MnB2TiO6 in R-3 by r2SCAN → unit-cell parameter a 4.701 Å, lattice parameter c 14.86 Å
Pt3V in Pm-3m by optPBE-vdW → density of states N(E) averaged over approximately EF ± 0.4 eV 1.066 states/eV per atom, spin polarisation of the electronic states near the Fermi level 64.38 %, maximum site-projected spin moment 1.416 Bohr magnetons; vs experimental value: Pt3V (phase not stated): ordered moment 1 μB (for V, 1.7 K, atomically ordered)
Ag4Au3 (1 0 0) in C2/m, 12.3 Å film by r2SCAN (remark: doubtful) → density of states N(E) averaged over approximately EF ± 0.2 eV 0.250 states/eV per atom
CaAl2Si2-type BaMg2As2 in P-3m1, (11-20) surface, 11.2 Å film by LDA (remark: doubtful: it includes the strain energy of another functional's geometry) → surface energy per unit area 0.9 J/m2
InGaAlSb3 in P2, Tl substituting for In, 1 in 4 by r2SCAN → energy of substitution 0.7 eV
AlGeSc, (100) film, about 8 Å thick (on the ordered crystal's own axes), with Ga for the outermost Al by PBEsol → mean nearest-neighbour distance 2.645 Å, thickness between the outermost atoms 6.555 Å, distance from a substituted site to the nearest host atom in the film 2.636 Å
CaIn2Ir4Sn4, (001) film, about 14 Å thick (on the ordered crystal's own axes), with Ga for the outermost Sn by HSE12 → density of states N(E) averaged over approximately EF ± 0.2 eV 0.256 states/eV per atom
NiSiTa in R-3m by r²SCAN+rVV10 → density of states N(E) averaged over approximately EF ± 0.2 eV 0.513 states/eV per atom
Li3O12SrTa4 in Im-3, zinc at the lithium position (Zn_Li), 1 in 6 by WC → density of states N(E) averaged over approximately EF ± 0.4 eV 0.173 states/eV per atom
Ni4O5Zn, (001) film, about 7 Å thick ({110} on the underlying cubic axes), with Mn for the outermost Ni by r2SCAN → electron affinity χ 3.7 eV
CaO4Pt2 in P42/mmc by MS-B86bl → density of states N(E) averaged over approximately EF ± 0.4 eV 0.618 states/eV per atom
GaInSSe, silicon at the gallium position (Si_Ga) in a sheet, 1 in 9 by PBEsol (remark: doubtful) → vacuum work function 4.3 eV
Al4Ir2RhTi (11-20) in R-3m, 10.7 Å film by LDA (remark: not the ground state) → density of states N(E) averaged over approximately EF ± 0.2 eV 0.615 states/eV per atom, spin polarisation of the electronic states near the Fermi level 15.33 %, maximum site-projected spin moment 0.808 Bohr magnetons
In3Ir (1 1 0) in Pnma, 13.9 Å film by PBEsol → surface energy per unit area 1.0 J/m2
SiGe5C4 in Cm by LDA → E_form 0.4 eV per atom
Hf2Pt9Ta in P4/mmm, molybdenum at the hafnium position (Mo_Hf), 1 in 4 by PBEsol → density of states N(E) averaged over approximately EF ± 0.4 eV 0.536 states/eV per atom, spin polarisation of the electronic states near the Fermi level 20.77 %, total spin magnetic moment of the cell 3.46 Bohr magnetons, maximum site-projected spin moment 1.950 Bohr magnetons
As2Rb2Si in Ibam by B3LYP → computed largest Eg near the Fermi energy 2.131 eV, computed energy gap between occupied and unoccupied states 2.131 eV
GdO4Sb in P2/c by HISS → magnetic moment per atom 1.2 μ_B/atom
Au7Pd in Fm-3m, platinum at the palladium position (Pt_Pd), 1 in 4 by MACE-MPA-0 (machine-learned potential) → energy of substitution 0.4 eV
FePd6W in P4/mmm, nickel at the iron position (Ni_Fe), 1 in 4 by r2SCAN → unit-cell parameter a 3.890 Å, lattice parameter c 7.732 Å, average nearest-neighbor distance at the 12-coordinate dopant site 2.770 Å, ΔV/V (per-atom volumes) -0.191 %
BiMg2O6Rh in R3, neutral bismuth antisite on the magnesium site (Bi_Mg) (site 2 of 2), 40-atom cell, from the pure elements by r2SCAN → formation enthalpy 4.8 eV
BaMg2Ge2 in I4/mmm, Sn substituting for Mg, 1 in 10 by optB88-vdW → energy of substitution 0.8 eV
AlPt2Sc3 in C2/m, gallium at the aluminum position (Ga_Al), 1 in 6 by HSE06 → density of states N(E) averaged over approximately EF ± 0.4 eV 0.475 states/eV per atom
CaPd12Sn3 in P4/mmm, gallium at the tin position (Ga_Sn) (site 2 of 2), 1 in 6 by MS-PBEl → density of states N(E) averaged over approximately EF ± 0.4 eV 0.608 states/eV per atom